DFT results

Q: What does DFT-PBE give for Al<sub>2</sub>GaN<sub>3</sub> (Pm)?
A: The mean electron effective mass is 0.26 electron masses.

Q: What does MACE-MPA-0+D3(BJ) (machine-learned potential) give for LuScAl2O6 (R3)?
A: The formation energy is -3.5 eV per atom.

Q: What does DFT-PBE give for SnPbSTe (Pmm2)?
A: The calculated band gap is 0.0 eV.

Q: What does DFT-PBEsol give for AgScSe<sub>2</sub> (R3m)?
A: The volume is 23 Å³ per atom.

Task: estimate the DFT-PBE result for Pb2CuCdO4 (P4/mmm) (at 3 GPa).
Answer: calculated band gap 0.0 eV

Task: estimate the DFT-PBEsol result for AlBAs2 (Cm) (+1% biaxial strain in the (001) plane).
Answer: longest distance from As to its first shell of neighbours 2.616 Å and strain normal to the (001) plane -0.624 %

Q: What does PET-OMAD-S (machine-learned potential) give for WTiCu<sub>2</sub>O<sub>6</sub> (R3) (remark: doubtful)?
A: The volume is 10 Å³ per atom.

Task: estimate the PET-OMat-S (machine-learned potential) result for Ge7Sn (P3m1).
Answer: volume 26 Å³ per atom